* NbB in #141: r²SCAN+D3(BJ) density of states within about 0.4 eV of the Fermi level 0.257 states/eV per atom
* L12 MnNi3, Fe_Ni center, substitution level 1/24: HSE06 hybrid DFT density of states within about 0.4 eV of the Fermi level 0.309 states/eV per atom, spin polarisation near the Fermi level -34.08 %, net spin moment of the cell 50.01 μB, largest spin moment on one atom 3.956 μB